DFT results

Al4Si3O12 (C2/m) | r2SCAN | density: 3.81 g/cm^3 | energy above the convex hull of competing phases: 116 meV per atom | cohesive energy (E_coh): 6.35 eV/atom
GdAu3O6 (C2/c) | HSEsol (remark: the magnetic order is undecided) | maximum atomic magnetic moment μ_max: 6.89 μB | spontaneous magnetization: 0.00 T | FM stabilisation energy against the most favourable competing order: 0.0 meV per magnetic atom
Pd4Cu4Zn (I4/mmm) | a learned potential, on a structure that the potential relaxed and DFT didn't | volume after relaxation with a machine-learning interatomic potential instead of DFT: 13.19 A^3/atom | MLIP formation energy (MLIP-relaxed structure, no DFT relaxation): -0.222 eV/atom | MLIP energy above competing phases (MLIP-relaxed structure, no DFT relaxation): 76 meV per atom
MgVSiO4 (Imma) | r2SCAN+U | atomic volume: 9.9 A^3/atom
Tl2VO4 (P-3m1) | r2SCAN+U | density: 7.48 g/cm^3 | energy above the convex hull of competing phases: 22 meV per atom
Ag7AsSe2S4 (P213) | r2SCAN | density: 6.14 g/cm^3 | energy above the convex hull of competing phases: -5 meV per atom | cohesive energy (E_coh): 3.00 eV/atom
Mg2ZnTeO6 (R3), temperature: 300 | Boltzmann equation in PET-MAD, on a structure that the potential relaxed and DFT didn't | average κL at room temperature (MLIP, BTE): 6.39 W/(m K) | maximum directional lattice thermal conductivity κ_lat at room temperature (BTE with MLIP force constants): 7.05 W/(m K) | lattice contribution to the thermal conductivity at room temperature, minimized over direction (Boltzmann equation, ML interatomic potential): 6.07 W/(m K) | ratio of maximum to minimum directional lattice thermal conductivity at room temperature from the Boltzmann transport equation with a machine learning interatomic potential: 1.16 | orientation-averaged phonon thermal conductivity at room temperature excluding phonon-isotope scattering (BTE with MLIP force constants): 6.49 W/(m K) | avg. phonon linewidth/frequency (300 K, BTE, ML potential): 1.79 %
Ba2NiTiO5 (P4/mmm) | r2SCAN+rVV10 | modulus of rigidity (G): 95 GPa | modulus of elasticity in tension: 238 GPa